Sr3In9Ga2 (Immm) by r2SCAN meta-GGA => shortest In–Ga bond length 2.86 Å, nearest-neighbour spacing d(In–In) 2.90 Å, shortest Sr–Ga bond length 3.34 Å, shortest Sr–In bond length 3.53 Å
Na2Ag2PuTe4 (C2/m) by r2SCAN+rVV10 => shortest Ag–Te bond length 2.80 Å, shortest Pu–Te bond length 3.07 Å, shortest Na–Te bond length 3.21 Å